fluorinated (-111)-oriented slab of monoclinic ZrO2 with 18.0 × 10¹⁴ fluorine atoms per cm², reaction Zr* + 4 F* + 3 HI(g) → Zr vacancy + ZrFI3(g) + 3 HF(g) at a top Zr atom (originally bonded to already come out onto the surface, 6.4 Å from its site, and has 6 F), for a reconstructed variant of the surface, lateral cell area 1.33 nm² by rev-vdW-DF2//r²SCAN+rVV10 (remark: r2SCAN+rVV10 missed its lab check on which materials etch; the surface has many rebuilt forms, and lower ones may exist; the surface is metastable, as it has a lower form) -> overall reaction energy per atom removed 3.05 eV